Simulation summary

## intermetallic BaPd3Ga4 (P4/mmm), Au(Pd) center (8-fold site), doped with 16.7% gold
r2SCAN+D3(BJ)-ATM results
density of states within about 0.4 eV of the Fermi energy: 0.403 states/eV per atom